DFT results

When a (10-10)-cut slab of B4 (wurtzite, P63mc) GaN with 6 cationic layers and vacuum on both sides (1 Al_Ga in a bare 2×1 cell of 33 Å², dopants in the first subsurface cation layer) is calculated with PBEsol on r2SCAN+rVV10 geometries (remark: the same calculation in r2SCAN+rVV10 missed its lab check), the segregation energy relative to the film center (negative = favorable) is 0.004 eV per Al.